First-principles data

fcc Ar, pressure: 3 GPa / r²SCAN (remark: doubtful) / hole mass (harmonic mean over directions): 1.861 m_e
chalcopyrite CuAlS2 (space group I-42d), +2.25% shear deformation between [100] and [001] / PBEsol+D3(BJ) / hole mass (harmonic mean over directions): 0.739 m_e; vs experiment: unstrained CuAlS2 (I-42d): hole mass = 1.1 m_e (single crystal, heavy holes, topmost valence band V1, from exciton translation mass 1.0-1.3, exciton reflectivity analysis)